{"compound": "OH-terminated α-cristobalite SiO₂(101) with 4.9 single Si-OH groups per nm²", "system": "band of the skeletal bend at N bonded to two C and Mo (mixed with the skeletal bend at Mo bonded to three N and O; torsion of CH3 bonded to N; one mode per cell) at the reacting site before the step O-Mo(NMe2)3* → O-MoH(NMe2)2* + MeN=CH2 (earlier: Mo(NMe2)4 binds at O-H and loses NMe2 as HNMe2), 1.6 nm² surface cell", "method": "rev-vdW-DF2", "remark": "such values missed their lab check in r2SCAN+rVV10; less sure, as it couples to atoms that were held", "ω_harm [1/cm]": 294}
{"compound": "O on N's site with added H near the interface of Si3N4 on the polar faces of GaN", "system": "interface 1 (Si₃N₄ on Ga-polar GaN(0001)), 3.9 Å into the GaN", "method": "HISS", "remark": "one site in one model; not checked against measurements", "defect passivation energy with a reservoir of H₂ molecules and a mid-gap Fermi level in GaN (negative for an exothermic reaction) [eV]": 1.03}